First-principles data

Q: What does PBE+D3(BJ) give for ordered VS1.5Se0.5 (space group P-6m2) (P-6m2 ordering, 20% unlike pairs)?
A: The calculated band gap Eg is 0.00 eV.